Computed values

Calculations on the PtNiGe₂ (100) surface [Pmn2₁, No. 31] (7.2 Å film) with r2SCAN yield a surface formation energy of 1.39 J m-2.

With HSEsol, we obtain for the 4H-germanium (0001) surface [P6₃/mmc, No. 194] (13.4 Å film, hydrogen-capped) an EA of 3.76 eV.

Calculations on the (010) surface of PtNiSi2 [Pmc21] (17.2 Å film) with LDA yield a mean nearest-neighbor separation of 2.295 Å, a slab thickness d between the centres of the outermost atoms of 15.88 Å and a minimum interatomic distance of 2.240 Å.

With PBE, we obtain for the δ′-niobium(III) nitride (101̄0) surface (7.8 Å film) a work function φ of 3.62 eV. Measurements on NbN (phase not stated) find a work function of 3.92 eV.

Calculations on a neutral missing aluminum atom (v_{Al}) (site 3 of 3) in InGa₂Al₃N₆ [Cm, No. 8] (36-atom cell) with r2SCAN yield a total magnetization of the cell of 3 Bohr magnetons and a largest local spin magnetic moment μ_spin of 0.537 Bohr magnetons.

With HSE06@PBE, we obtain for ordered Si₀.₅Ge₀.₅ [Pmm2, No. 25] a calculated bandgap energy of 1.09 eV. In the lab, Si0.5Ge0.5 (alloy, amorphous) shows an optical gap of 1.43 eV (film, hydrogenated a-Si,Ge:H, about 50 at.% Ge, magnetron sputtered, Tauc plot).

With PBEsol, we obtain for the β-nickel monoaluminide (110) surface (18.2 Å film) a surface formation energy of 1.80 J m-2.

Calculations on In substituting for Si in B20 CoSi [P213] (1 in 16) with SevenNet-0 (machine-learned potential) yield a substitutional energy of 2.25 eV.